Calculations on Ta2ON2 (Pmn21) with r2SCAN yield a net magnetization of 0.00 Bohr magnetons per atom.
Calculations on Sc2Rh5AlB2 (P4/mbm, tetragonal) with r2SCAN yield a net magnetization of 0.00 Bohr magnetons per atom.
With r2SCAN, we obtain for CaNbO3 (R3c, rhombohedral) (remark: the magnetic order is undecided) a net magnetization of 0.04 Bohr magnetons per atom.
With r2SCAN, we obtain for Hf6Ge (I4/mmm, tetragonal) a net magnetization of 0.00 Bohr magnetons per atom.
Calculations on ScAlP (Cmcm, orthorhombic) with r2SCAN+rVV10 yield a net magnetization of 0.00 Bohr magnetons per atom.
Calculations on ScFe (P21/m) with r2SCAN (remark: the magnetic order is undecided) yield a net magnetization of 0.73 Bohr magnetons per atom.
With r2SCAN, we obtain for Sc5MgSi (Pbcm, orthorhombic) (remark: the magnetic order is undecided) a net magnetization of 0.09 Bohr magnetons per atom.
With r2SCAN+rVV10, we obtain for CaPbO3 (R3c, rhombohedral) a net magnetization of 0.00 Bohr magnetons per atom.